{"formula": "bond-breaking step (CH₃)₃CNH₂* → CH₃C(CH₂)(CH₃)NH₂* + H* on iodine-precovered molybdenum (110), 5.3 I nm⁻²", "case": "lateral cell area: 1.12 nm²", "xc": "r²SCAN+rVV10//rev-vdW-DF2", "remark": "the same calculation in rev-vdW-DF2 missed its lab check on clean surfaces' barriers; any barrier to entering the layer is left out", "transition-state energy relative to the gas-phase reactant [eV]": 0.06}
{"formula": "reaction Ru(CH2CHCHCH2)(PhEt)* → Ru(CH2CHCCH2)(PhEt)* + H* on Ru(10-15) precovered with 1.2 PhEt per nm²", "case": "1.69 nm² cell, PhEt: ethylbenzene", "xc": "RPBE//rev-vdW-DF2", "transition-state energy relative to the gas-phase reactant [eV]": -0.99}
{"formula": "reaction Ir(MeCp)(chd)* → Ir(MeCp)* + chd* on Ir(111) precovered with 1.2 (MeCp) per nm²", "case": "1.61 nm² cell, chd: 1,3-cyclohexadiene", "xc": "rev-vdW-DF2", "remark": "this method missed its lab check on clean surfaces' barriers; the path may rise further; any barrier to entering the layer is left out; only an estimate, as no saddle converged", "transition-state energy relative to the gas-phase reactant [eV]": 0.11}